First-principles data

crystal	system	functional	remark	transition level above valence band of Si0.5Ge0.5 (+1/-1) [eV]
regular Si-Si bond with an added H atom near the SiO₂/Si₀.₅Ge₀.₅(001) interface, Si₀.₅Ge₀.₅ strained to Si	1.6 Å from interface 1 on the Si₀.₅Ge₀.₅ side	TASK	one site in one model; its depth differs with its charge; the same calculation in HSE06 missed its lab check	0.20